First-principles data

compound; symmetry; theory; mean distance from Pb to its 15 nearest neighbours [Å]
Pd2InPb3; Fmm2; DFT-r2SCAN; 3.396